## melt-quenched amorphous InGaZnO4 (quench rate 270 K/ps), O atom (neighbours Ga at 1.90 Å (which has 4 O), Zn at 1.97 Å (4 O), In at 2.24 Å (5 O), In at 2.28 Å (6 O)), quenched, defect-free, sample ID 8
HSE06 ΔSCF on r2SCAN geometries results
remark: not checked against measurements; a learned potential made the glass
EB(O 1s) − ⟨EB(O 1s, defect-free film)⟩: 0.71 eV